Computed values

Q: What does r2SCAN give for the neutral O vacancy in Cd₂SiO₄ (space group Pnma, no. 62)?
A: The change of the net moment by a vacancy is 0.00 μB.